DFT results

| formula | symmetry | case | functional | theoretical energy gap [eV] | measured |
|---|---|---|---|---|---|
| Ni2PdSn2 | P3m1, #156 | +1.5% (0001) biaxial strain | DFT-HSE06 | 0.00 | - |
| Fe6InGaB | P-6 | no spin | DFT-r2SCAN | 0.00 | - |
| As2S3 | P-1, #2 | +0.5% uniaxial deformation along [010] | sX-LDA | 2.38 | unstrained As2S3 (amorphous): optical gap = 2.3 eV (absorption edge, glass) |
| δ-WN | P-6m2, #187 | - | SG4 | 0.00 | - |